Calculated properties

With HSE06, we obtain for Ag on Zn's site next to N on O's site in wurtzite ZnO (P63mc) (charge +3, spin 1/2, about Cs symmetry, nucleus: Zn with 4 O at 1.91 to 2.00 Å, 4.39 Å from the atom with the most spin, mean of 2 alike) (remark: the isotropic part lacks core polarization) a ⁶⁷Zn Fermi contact parameter a of 2.04 MHz and a b(⁶⁷Zn) (hyperfine convention A∥ = a + 2b) of 0.14 MHz.